When SrAuSi3 (I4mm) ((001) plane strained biaxially by +2.25%) is calculated with PET-OMAD-S (machine-learned potential), the softest optical mode frequency at q = 0 (negative if unstable) is 94.26 cm⁻¹.

We ran PBE on ScLuSi2O7 (C2) (remark: doubtful: it includes the strain energy of another functional's geometry) and found that its enthalpy of formation is -3.22 eV atom⁻¹.